Computed values

Within LDA, MgMnSe2 [P4/mmm] (remark: not the ground state) is found to have a density of states within about 0.4 eV of the Fermi level of 0.397 states/eV per atom, a spin polarisation near the Fermi level of -15.52 %, a largest spin moment on one atom of 3.996 μB, a magnetocrystalline anisotropy (positive for an easy axis) of -0.014 meV/atom, a magnetocrystalline anisotropy per volume (positive for an easy axis) of -0.125 MJ/m³ and an orbital moment of the most magnetic element of 0.027 μB. Within BEEF-vdW, LaInBi2 [P6/mmm] (on the lattice of LaGaBi2) (remark: doubtful) is found to have a density of states within about 0.4 eV of the Fermi level of 0.278 states/eV per atom.